Computed values

## cubic Cs2F6TlY (space group Fm-3m, cubic)
HSE06 hybrid DFT results
net magnetic moment: 0.0 μB per atom

## rhombohedral Br3H4NSi (space group R3m, rhombohedral)
HSE06 hybrid DFT results
calculated band gap: 1.5 eV

## monoclinic Cd5Cs2S6 (space group Pm, monoclinic)
r2SCAN meta-GGA results
volume: 29 Å³ per atom

## cubic InNZr3 (space group Pm-3m, cubic)
DFT (PBE) results
density: 7.24 g/cm³
cohesive energy: 6.10 eV/atom
states at Fermi level: 0.82 per eV per atom